Within HSE, InMg$_{5}$ (100) [Amm2] (9.7 Å thick layer) (remark: doubtful: it includes the strain energy of another functional's geometry) is found to have a γ$_{surf}$ of 0.70 J m⁻².
PbS$_{2}$Sn (010) [Pmmn] (11.7 Å thick layer) was studied in WC (remark: doubtful: it includes the strain energy of another functional's geometry), where its γ$_{surf}$ equals 0.16 J m⁻².
Ga$_{2}$InSn (101) [P4/nmm] (4.1 Å thick layer) was studied in HSE (remark: doubtful: it includes the strain energy of another functional's geometry), where its γ$_{surf}$ equals 0.35 J m⁻².
Within SG4, Ca$_{2}$RuZn$_{6}$ (0001) [P$\bar{3}$m1] (17.4 Å thick layer) (remark: doubtful: it includes the strain energy of another functional's geometry) is found to have a γ$_{surf}$ of 0.96 J m⁻².
Within r²SCAN, NbNi$_{4}$ (001) [Imma] (18.3 Å thick layer) is found to have a γ$_{surf}$ of 2.46 J m⁻².
Within GGA-PBEsol, AgF$_{4}$Pd (001) [P2$_{1}$/c] (5.6 Å thick layer) is found to have a γ$_{surf}$ of 0.35 J m⁻².
Within LDA, Al$_{2}$Co$_{3}$Ga$_{2}$ (0001) [R$\bar{3}$m] (12.8 Å thick layer) (remark: doubtful: it includes the strain energy of another functional's geometry) is found to have a γ$_{surf}$ of 1.68 J m⁻².
Within r2SCAN+SOC, the (101) surface of Ta3WRu2 [P4/mmm] (12.0 Å film) (remark: doubtful: it includes the strain energy of another functional's geometry) is found to have a γ$_{surf}$ of 3.27 J m⁻².
The (11-20) surface of CdZn2Se3 [P3m1] (6.1 Å film) was studied in r²SCAN, where its γ$_{surf}$ equals 0.39 J m⁻².
Within HSE, Cu$_{7}$Pd$_{2}$ (11$\bar{2}$0) [P$\bar{3}$1m] (6.8 Å thick layer) (remark: doubtful: it includes the strain energy of another functional's geometry) is found to have a γ$_{surf}$ of 1.46 J m⁻².
The (100) surface of PdAu2Zn6 [C2/m] (4.2 Å film) was studied in r²SCAN, where its γ$_{surf}$ equals 1.19 J m⁻².
Within GGA-PBEsol, Mn$_{8}$Si (110) [I4/mmm] (20.8 Å thick layer) (remark: doubtful) is found to have a γ$_{surf}$ of 3.27 J m⁻².
InZr$_{2}$ (11$\bar{2}$0) [P6$_{3}$/mmc] (10.0 Å thick layer) was studied in optB88-vdW, where its γ$_{surf}$ equals 1.56 J m⁻².
Within MACE-MPA-0 (machine-learned potential), AlMgPdPt (110) [F$\bar{4}$3m] (13.1 Å thick layer) is found to have a γ$_{surf}$ of 1.04 J m⁻².
Pb$_{5}$S$_{2}$SeTe$_{2}$ (010) [C2/m] (6.5 Å thick layer) was studied in HSE, where its γ$_{surf}$ equals 0.47 J m⁻².
Within LDA, Pd$_{2}$Ti (001) [I4/mmm] (17.2 Å thick layer) (remark: doubtful: it includes the strain energy of another functional's geometry) is found to have a γ$_{surf}$ of 2.11 J m⁻².